Computed values

* MgLaAu₂Zn₂(10-10) surface [P-3m1], slab thickness = 7.8 Å: DFT (r2SCAN) computed band gap 0.0 eV
* InAl₃PAs₃ [Pmm2], Zn_Al center (site 3 of 3), 1-in-12 replacement: DFT (r2SCAN) substitution energy 1.4 eV
* Y₂In₃Al₃N₈ [P-4], v_Y× center (site 2 of 2), cell size N_atoms = 32: DFT (r2SCAN) net spin moment of the cell 3 μB, largest spin moment on one atom 0.571 μB
* WC-type zirconium monotelluride: hybrid DFT (HSE06) computed band gap 0.0 eV
* LaGe₃ [R-3m], Heᵢ× center, cell size N_atoms = 48: DFT (PBEsol) largest shift of a host atom 0.159 Å
* ZrTiN [Pmn21], (100) surface, 6.3 Å film: DFT (PBEsol) work function 3.1 eV
* TiWMn4 [F-43m], neutral H interstitial, 24-atom cell: DFT (r2SCAN) largest shift of a host atom 0.095 Å
* V₆MoGe [Pm-3]: LAK density of states within about 0.4 eV of the Fermi level 0.831 states/eV per atom